Calculations on a surface Cu atom (bonded to 9 Cu, and to Ta of the adsorbate; level with the adsorbate-free surface's top heavy atom) beside intact adsorbed TaF5 on clean (111) surface of copper (surface coverage 1.14 nm⁻²) with PBEsol ΔSCF on r2SCAN+rVV10 geometries (remark: its lab check passed, but had no case like this) yield a Cu 2p3/2 BE (vs. E_F, one-point calibration to experiment) of 932.77 eV and a Cu 2p3/2 core-level shift with respect to the substrate line of -0.04 eV.